Formula & Space group & System & Theory & Remark & Result \\
\hline
amorphous In-Ga-Zn oxide (In:Ga:Zn = 2:1:3) & - & Zn atom (bonded to 4 O; 3.06 Å from the defect) at an O vacancy holding one H (charge -1; as H on metal; the missing O was bonded to 2 In and 2 Zn; nearest metals In at 1.4 Å, In at 2.3 Å, Zn at 2.4 Å, Zn at 3.1 Å and Zn at 3.1 Å) & HSE06 on r²SCAN geometries & such values missed their lab check; a learned potential made the glass; it may ionize in a larger cell; metals trap two of the electrons, and in HSE06 such forms are almost never as stable as charge +1 & quadrupole coupling C_Q of ⁶⁷Zn 13.0 MHz \\
H in place of one Co atom 1.9 Å below the Co/Si-terminated CoSi2(110) surface & - & H sits at the side of the vacancy, whose formation is included & RPBE on rescaled rev-vdW-DF2 geometries & the same calculation in rev-vdW-DF2 missed its lab check on pure metals & substitution energy (H taken from gaseous ½ H2, Co returned to ferromagnetic solid Co) 2.43 eV; segregation energy (from the like site 3.8 Å deep, negative if this site is favored) -0.06 eV \\
yttrium-doped HfO$_2$ in the polar Pca2_1 phase, Y on 12.5% of cation sites with compensating V_O on 3.12% of O sites & - & in-plane cell vectors of the polar phase's (111) plane scaled by +2% biaxial strain, own orientation of lowest energy, one special quasi-random Hf$_{28}$Y$_4$O$_{62}$ cell & r²SCAN & not checked against measurements & energy relative to the polar Pca21 film 0.0 meV per formula unit \\
Pnma NiSi(010) ∥ bilayer graphene coincidence interface with P on an Si site & - & one solute in every 1.13 nm², 4:21 surface cells coincident, 12.6° twist, graphene lattice strained by 2.4% and 1% & RPBE+D4 & not checked against measurements; an idealized interface, with no sites tried inside the graphene & segregation energy from a substitutional site in bulk NiSi (negative if bound) (most stable site) -0.68 eV \\
non-crystalline In–Ga–Zn oxide with [In]:[Ga]:[Zn] = 3:2:1 & - & O atom (bonded to 2 In and 1 Ga at 1.84 to 2.13 Å), quenched structure 3, no defects & LAK on r²SCAN geometries & such values missed their lab check; a learned potential made the glass & quadrupole coupling C_Q of ¹⁷O 4.84 MHz \\
non-crystalline Ga-Zn oxide of metal composition Ga:Zn = 1:5 & - & O atom (bonded to 4 Zn; 2.78 Å from the defect) at an O vacancy holding one H (charge -1; as H on metal; the missing O was bonded to 1 Ga and 3 Zn; nearest metals Ga at 1.6 Å, Zn at 1.7 Å, Zn at 2.1 Å, Zn at 2.2 Å and Zn at 3.0 Å) & r²SCAN & not checked against measurements; a learned potential made the glass; it may ionize in a larger cell; metals trap two of the electrons, and in HSE06 such forms are almost never as stable as charge +1; without the cell's charged background, about 0.2 eV higher per unit of positive charge; with the core hole its sign may differ & initial-state O 1s binding-energy shift (relative to its element's mean in the defect-free film) 0.41 eV; initial-state O 1s binding-energy shift (relative to the same atom without the defect) -0.14 eV \\
bare GaP(110) & - & etch step (*F)(*PF)GaF2 → the surface without it + GaF3(g) (GaF3 leaving; once the site has reacted with 3 F2), 1.25 nm² cell & HSE06-D3(BJ)//r²SCAN+rVV10 & not checked against measurements; it's only for a move to another site; the saddle may be that of another motion & activation barrier 0.57 eV; reverse barrier (from the adsorbed products) 0.61 eV; overall barrier (largest rise from any state to a later one, desorption included) 1.91 eV \\
isolated Ag adatom on Au(111) under 3% biaxial tensile strain & - & - & RPBE & the same calculation in r2SCAN+rVV10 missed its lab check on metal adatoms & adsorption energy from the free atom (negative if bound) -1.719 eV \\
zincblende CdTe & F$\bar{4}$3m & Ru at the Cd position, spin state with total moment 3 μB for defect charge +1 and 4 μB for defect charge 0, metastable form of the defect at charge +1 & HISS & a lower electronic state was found; one charge would lose its carrier to a band; such values missed their lab check & effective phonon energy (charge +1, along the +1/0 configuration coordinate) 7 meV; relaxation energy (charge 0, from the geometry of charge +1) 0.26 eV; Huang Rhys factor (charge 0, from the geometry of charge +1) 25; effective phonon energy (charge 0, along the +1/0 configuration coordinate) 9 meV; emission width at 0 K (electron capture at charge +1) 0.14 eV \\
WF$_6$ on clean tetragonal SrTiO$_3$(001) with an outermost TiO$_2$ layer & - & coverage 0.83 per nm², reacted: split into WOF5 (with O from the surface, on Ti) and F (on Sr and Ti), 1 W-F bond opened & rev-vdW-DF2//r²SCAN+rVV10 & not checked against measurements; the real surface's reconstruction is left out; other products may be lower & reactive adsorption energy from the gas (negative if exothermic) -2.55 eV \\
O on Se's site beside O on Se's site in the same plane in free-standing monolayer 2H-MoSe2 & - & - & dielectric-dependent range-separated hybrid r²SCAN & - & most stable charge with Fermi level in mid gap 0.00 e; only stable charge 0.00 e \\
near-interface N_O in an a-SiO$_2$/a-InGaZnO$_4$ stack & - & 5.5 Å from interface 1 in a-SiO$_2$, coordinated by 2 Si & r²SCAN & one site in one model; a metastable level in HSE06; the same calculation in HSE06 missed its lab check & transition level above valence band of amorphous InGaZnO4 (+1/0) 0.03 eV \\
H$_3$PO$_4$-assisted hydrolysis of the Si–N bond in the silicon nitride cluster model Si(NH$_2$)$_3$-NHSiH$_3$ in aqueous solution & - & 3 extra explicit H2O, [etchant] = 1 M, associative pathway & ωB97M-V/SMD//B3LYP-D4 & this method missed its lab check; the change with temperature is unreliable; probably overstates the barrier, as another protonated group would leave first; a lower path may exist; ωB97M-V's Si-N barriers are far below those from measured etch rates & Gibbs energy barrier at 80 °C (largest rise from the reactants or any minimum reached first) 36.5 kJ/mol; log10 of the Eyring rate per bond in s⁻¹ (80 °C, 1 mol/L of etchant) 7.5; Gibbs energy barrier at 160 °C (largest rise from the reactants or any minimum reached first) 37.5 kJ/mol; log10 of the Eyring rate per bond in s⁻¹ (160 °C, 1 mol/L of etchant) 8.4 \\
non-crystalline In-Zn oxide of metal composition In:Zn = 5:1 & - & O atom (neighbours In at 2.06 Å (which has 5 O), In at 2.10 Å (5 O), In at 2.18 Å (5 O)), defect-free, melt-quenched sample 2, broadened by 1 eV, energy scale aligned to the experimental peak of ZnO & r²SCAN with half a core hole & such values missed their lab check; a learned potential made the glass & onset of the O K-edge absorption (where the cross-section reaches 0.25 Mb) 530.75 eV; centroid of the O K-edge absorption (over 528 to 548 eV) 538.70 eV; peak energy of the O K-edge absorption (1st of 3 peaks) 532.4 eV; peak energy of the O K-edge absorption (2nd of 3 peaks) 538.7 eV; peak energy of the O K-edge absorption (3rd of 3 peaks) 542.5 eV \\
three-coordinated Si bonded to one Ge, one O and one Si near the interface of HfO$_2$/SiO$_2$ on Si$_{0.75}$Ge$_{0.25}$(001) biaxially strained to Si & - & 0.6 Å into the Si0.75Ge0.25 from interface 1, the upper (001) face of Si0.75Ge0.25 against SiO2, total charge 0, reaction: Si-H + H2S → Si-SH + H2 & RPBE + transition-state theory with a kT/h prefactor & one path at one site in one model; an end point may not be fully relaxed; the products have a lower arrangement; not checked against measurements & log10 of the zero-point-corrected reverse rate per second (at 125 °C) -14.6; log10 of the zero-point-corrected reverse rate per second (at 400 °C) -3.1 \\
wurtzite ZnO & P63mc & vanadium (V, which isn't a vacancy) on Zn's site, charge +1, spin 1, about C3v symmetry & r²SCAN on HSE06 geometries & - & net spin on all the O atoms 0.13 electrons; net spin on all the V atoms 1.83 electrons; net spin on all the Zn atoms 0.04 electrons \\
polar orthorhombic (Pca21) ZrO2 with La on 6.25% of the cation sites and Mo on 3.12% of the cation sites & - & stress-free, one quasi-random Zr29La2MoO64 cell, lowest unconstrained path found for polarization reversal in 32 formula units & HSE06 on r²SCAN+rVV10 geometries & - & computed band gap (at the transition state) 3.68 eV \\
HF$_2$⁻ attack on a Sn(OH)$_3$-OSn(OH)$_3$ cluster representing SnO$_2$ with Sn–O bond rupture in aqueous medium & - & pathway with the entering group first bound to the metal, at 1 M etchant with 4 more explicit waters & ωB97M-V/C-PCM//B3LYP-D4 & this method missed its lab check; includes the metal's uptake of water; the metal may hold too few waters; forms with a further bridge, which can be much lower, were left out & Gibbs energy of the product complex relative to the separated reactants (25 °C) -163.2 kJ/mol \\
the reaction RuCl4* + AlCl3* → AlCl4* + RuCl3* on Al/Ru-terminated RuAl(110) & - & - & optB88-vdW//rev-vdW-DF2 & the same calculation in rev-vdW-DF2 missed its lab check; close to its periodic image, so may depend on the cell's size; only an estimate, as no saddle converged; further bonds break past the saddle; the top lies below the separated reactants or products & activation barrier from the separately adsorbed reactants 0.81 eV \\
zinc-doped Hf$_{0.5}$Zr$_{0.5}$O$_2$ in the polar Pca2_1 phase, Zn on 3.12% of cation sites with compensating V_O on 1.56% of O sites & - & (001) film with ε$_{xx}$ = ε$_{yy}$ = -2% in the film plane, one Zr$_{16}$Hf$_{15}$ZnO$_{63}$ SQS supercell, homogeneous reversal via space group Pbcm, O atoms traversing the cation planes & r²SCAN+rVV10 & - & volume per cation site (at the transition state) 32.42 Å³; computed band gap (at the transition state) 3.83 eV \\
a free-standing (112) film of 8 cation layers cut from tetragonal (P42/nmc) HfO2 & - & indexed on a 3.6 × 3.6 × 5.2 Å cell, with 1 × (O added as a peroxide) on each face per 36 Å² cell & r²SCAN+rVV10 & not checked against measurements & surface stress along the cell's 5.04 Å edge (positive if tensile) -1.01 N/m; magnitude of the shear surface stress along the cell's 5.04 Å edge 0.03 N/m \\
grain-boundary diffusion of Ti along the Σ11 (113)[1$\bar{1}$0] symmetric tilt boundary of fcc Cu & - & - & r²SCAN & this method missed its lab check & migration barrier of the pair of substitutional Ti and a vacancy on Cu sites (along [1-10]) 0.72 eV; migration barrier of the pair of substitutional Ti and a vacancy on Cu sites (along [33-2]) 1.06 eV \\
F_i in a-In-Ga-Zn-O (In:Ga:Zn = 5:1:6) & - & site where it relaxes to a fluoride ion in the -1 charge state, F coordinated to two Zn (2.07, 2.11 Å) and one In (2.19 Å), Fermi level at the CBM, referenced to ½F$_2$ & HSE06 & a learned potential made the glass; not checked against measurements; one site in one model & formation energy (charge -1) -3.17 eV \\
non-crystalline In–Ga–Zn oxide with [In]:[Ga]:[Zn] = 1:4:1 & - & In atom (neighbours O at 2.08, 2.12, 2.29 and 2.33 Å; nearest metal Ga at 3.09 Å; 3.02 Å from the defect) with the most spin in its sphere at an O vacancy holding one H (charge 0; as H on metal; the missing O was bonded to 1 In and 2 Ga; nearest metals Ga at 1.7 Å, Ga at 2.1 Å, In at 3.0 Å, Ga at 3.2 Å and Ga at 3.3 Å) & LAK on r²SCAN geometries & a learned potential made the glass; it may ionize in a larger cell; this form is never the stable one in HSE06 & net s spin on the atom (in its PAW sphere) 0.236 electrons; net p spin on the atom (in its PAW sphere) 0.082 electrons; net d spin on the atom (in its PAW sphere) -0.003 electrons \\